Simulation summary

Compound; Symmetry; Case; Method; Remark; Formation energy per atom [eV/atom]; expt.
Na4Cd4P2BiSb; #6; -; PET-OMat-S (machine-learned potential); -; -0.25; -
TaHf2S4Se2; #164; -; r2SCAN+rVV10; doubtful: it includes the strain energy of another functional's geometry; -1.55; -
AlPd2Ti2Sb; #122; -; mBEEF; doubtful: it includes the strain energy of another functional's geometry; -0.75; -
ordered SnS1.6Se0.4; #12; two-dimensional crystal, 1 layer thick; HSE06+D3(BJ); doubtful: it includes the strain energy of another functional's geometry; -0.47; -
AlAg6; #148; -; PBEsol; -; -0.06; -
Ga3P2As; #12; -; PBEsol; -; -0.24; -
Hg3ZnBeTe5; #1; -; SevenNet-l3i5 (machine-learned potential); -; -0.27; -
Ba3SiCl2; #71; -; PET-OMAD-S+D3(BJ) (machine-learned potential); -; -1.53; -
AgCu2Au9; #65; -; PET-OMat-S (machine-learned potential); -; -0.02; -
Rb2NiBr5; I4mm; -; PBEsol; -; -1.18; -
Bi3Y4PS4; #121; -; HSE06; -; -1.49; -
Ga4Ir5Nb; #123; -; SOGGA; doubtful: it includes the strain energy of another functional's geometry; -0.49; -
SiO2; P6222; -; r2SCAN; -; -3.05; SiO2 (low quartz (α), P3121): formation enthalpy = -910.7 kJ/mol (298 K)
PdLaSi; #198; -; MACE-MPA-0 (machine-learned potential); -; -0.91; -
AgCuB2S4; #82; -; PBEsol; -; -0.33; -
HfZrNbN2; R3m; -; HSE06; -; -1.42; -
Sn4AuAg3Sb4; #7; -; PBEsol; -; 0.02; -
PbLi2GeS3Se; #8; -; PBEsol; -; -0.81; -
BiAcCs2Te4; #10; -; HSE06; -; -1.19; -
AlGa3Ag; #186; -; WC; doubtful: it includes the strain energy of another functional's geometry; 0.00; -
Zr2N2Te; #194; -; PET-OMAD-S (machine-learned potential); -; -1.58; -
Zn2CsBO3Cl2; #155; -; LDA; doubtful: it includes the strain energy of another functional's geometry; -2.05; -
Mg4TeS3O16; #215; -; SevenNet-l3i5 (machine-learned potential); -; -1.77; -
InBi3Se6; #11; -; LDA; doubtful: it includes the strain energy of another functional's geometry; -0.32; -
W5NbCN5; #6; -; PET-MAD-S 1.6 (machine-learned potential); -; -0.38; -
Co2ZnSi; Fm-3m; -; PBEsol; -; -0.41; -
ordered TaSi1.5Ge0.5; #38; -; RPA@r2SCAN; -; -0.30; -
SiSTe; #14; -; rev-vdW-DF2; -; -0.35; -
SnZrS2Se2; #8; two-dimensional crystal, 1 layer thick; rev-vdW-DF2; -; -0.84; -
Al4CuNi2Pt; #99; -; r2SCAN; -; -0.65; -
NiSc2As; #38; -; LDA; doubtful: it includes the strain energy of another functional's geometry; -0.96; -
ScZr3Mg3; #63; -; r2SCAN; -; -0.04; -